Simulation summary

According to r2SCAN, an O atom (bonded to 2 In and 2 Zn; 3.77 Å from the defect) at interstitial H (charge +1; as a hydroxyl; nearest metals Zn at 2.3 Å, Zn at 2.5 Å, Zn at 2.5 Å, Zn at 2.6 Å and Ga at 2.8 Å) in a-In–Ga–Zn–O with cation ratio In:Ga:Zn = 2:1:3 (remark: such values missed their lab check; a learned potential made the glass) has a C_Q(¹⁷O) of 3.58 MHz and a ηQ of 0.14.